{"formula": "the gas-phase dissociative ionization e⁻ + GeCl2(OEt) → GeCl(OEt) + Cl⁺ + 2 e⁻", "xc": "B2GP-PLYP-D3(BJ)//ωB97X-D3(BJ)", "remark": "not checked against measurements", "reaction threshold energy from thermochemistry at 0 K [eV]": 14.69}
{"formula": "the gas-phase dissociative electron attachment e⁻ + [AlI3]2 → AlI3⁻ + AlI3", "xc": "B2GP-PLYP-D3(BJ)//ωB97X-D3(BJ)", "remark": "not checked against measurements", "reaction threshold energy from thermochemistry at 0 K [eV]": -0.47}
{"formula": "SnH2⁻ + C2H4 channel of dissociative attachment to SnH2(C2H4) in the gas phase", "xc": "CCSD(T)//ωB97X-D3(BJ)", "remark": "not checked against measurements", "reaction threshold energy from thermochemistry at 0 K [eV]": -0.67}
{"formula": "electron-impact cracking of RuHF2 gas to RuF2⁺ + H + 2e⁻", "xc": "CCSD(T)//ωB97X-D3(BJ)", "remark": "not checked against measurements", "reaction threshold energy from thermochemistry at 0 K [eV]": 12.80}